pristine Mo(110), reaction [C4H9S]* + MoCp2H2 → H* + [C4H9S]MoH(C5H5)2 (MoCp2H2 = bis(cyclopentadienyl)dihydridomolybdenum) at a full inhibitor layer of butanethiol (bound by BuSH → C4H9S* + ½ H2; 5.9 per nm²), 1.54 nm² cell, gas at 10 Pa by transition-state theory on r2SCAN+rVV10 (remark: not checked against measurements; a higher saddle may lie on the way; from a constrained structure, not a true saddle; other bonds change too; the top may be a constrained point on the way into the layer; with estimated vibrations) → log10 of the pre-exponential factor for the reaction from the adsorbed state in s⁻¹ at 250 °C 11.9, log k (base 10, k in s⁻¹) for the surface reaction from the adsorbed state at 250 °C -36.4
glassy Ga2O3, O atom (bonded to 3 Ga; 3.99 Å from the defect) at an O vacancy (charge 0; the missing O was bonded to 3 Ga; nearest metals Ga at 1.6 Å, Ga at 1.6 Å, Ga at 1.9 Å, Ga at 3.4 Å and Ga at 3.5 Å) by r2SCAN meta-GGA (remark: not checked against measurements; a learned potential made the glass; with the core hole its sign may differ) → initial-state chemical shift of the O 1s binding energy from its mean in the defect-free film -0.21 eV, change in the atom's initial-state O 1s binding energy on introducing the defect -0.23 eV
titanium-doped, cation-deficient GaN, hexagonal BN-like polymorph with planarity enforced, 12.5% dopant and 4.17% compensating vacancies on cation sites, stress-free, one quasi-random Ga40Ti6N48 cell by r2SCAN+rVV10 (remark: not checked against measurements) → lattice constant a 3.323 Å, c 4.610 Å
reaction Al(Me-amd)* → Al* + Me-amd* on Ru(10-11), Me-amd: N,N'-dimethylacetamidinate by harmonic transition-state theory on r2SCAN+rVV10//rev-vdW-DF2 (remark: the same calculation in rev-vdW-DF2 missed its lab check on barriers) → log10 of the forward rate coefficient in s⁻¹ at 200 °C 4.8, log10 of the forward rate coefficient in s⁻¹ at 300 °C 6.4, log10 of the forward rate coefficient in s⁻¹ at 400 °C 7.5, log10(k_rev/s⁻¹) at 300 °C, per site at unit coverages 4.4
the intermediate in the aqueous cleavage of the Si-O bond of Si(OH)2F-OSiH3 (a cluster model of SiO2) by H3PO4, 3 further explicit waters, etchant at 1 mol/L, associative path; at this point: adduct by B3LYP-D4/C-PCM → Si(central)–O(leaving) bond length 1.681 Å
step in which adsorbed CH2C and adsorbed O react to give adsorbed CHC and adsorbed OH on Rh(111) by rev-vdW-DF2 (remark: not checked against measurements) → surface reaction energy ΔE, each adsorbate in its own cell 0.62 eV
Br in place of one Si atom 0.5 Å below the Si-terminated tetragonal WSi2(112) surface, Br relaxes off the site by rev-vdW-DF2 → height of Br relative to the top atomic plane of the clean surface 0.99 Å, off-site displacement of Br 1.88 Å, shortest d(Br–Si) 2.42 Å, shortest d(Br–W) 2.71 Å, partial charge on Br from Bader analysis -0.54 e, maximum host-atom displacement Δr_max 0.51 Å
gas-phase ion-pair formation e⁻ + HfCpMe → HfMe⁺ + Cp⁻ + e⁻ by B2GP-PLYP-D3(BJ)//ωB97X-D3(BJ) (remark: not checked against measurements) → thermodynamic threshold energy at 0 K 9.01 eV